Computed values

DFT (PBEsol) predicts that tetragonal ordered Ga0.6Al0.4N [I-4m2] (at 6 GPa) has a lowest optical phonon frequency at Γ (imaginary shown as negative) of 137.6 cm^-1, a directionally averaged lattice thermal conductivity κ_L at 300 K of 112.4 W m-1 K-1, a 300 K lattice thermal conductivity (LTC) transverse to the c axis of 134.1 W m-1 K-1 and an isotopically pure lattice thermal conductivity κ_pure at 300 K, averaged over x, y and z of 123.3 W m-1 K-1. When Ga0.6Al0.4N (alloy, P63mc) is measured, the thermal conductivity is 25 W/(m K) (300 K, 0.7 um thick HVPE film on sapphire, 3-omega).
DFT (PBEsol) predicts that orthorhombic barium strontium oxide (Ba2SrO3) [Cmcm] has a lowest optical phonon frequency at Γ (imaginary shown as negative) of 87.02 cm^-1, a mean high-frequency relative permittivity of 4.493 and a directionally averaged long-wavelength refractive index of 2.120.
PET-OMat-S (machine-learned potential) predicts that monoclinic Ag2SiSe3 [P2_1/c] (-1.2% uniaxial strain along [010]) has a lowest optical phonon frequency at Γ (imaginary shown as negative) of 20.17 cm^-1.
GFN1-xTB (tight binding) predicts that tetragonal Ag-Li compound Ag9Li [P4/mmm] (on the lattice of Ag9Cu) has a lowest optical phonon frequency at Γ (imaginary shown as negative) of 22.96 cm^-1.